Calculated properties

Task: estimate the PBEsol+D3 result for Zn₂SeS (space group Cm).
Answer: energy of mixing ΔE_mix (reference states: ZnS and ZnSe, both in space group P63mc) 3.547 meV/atom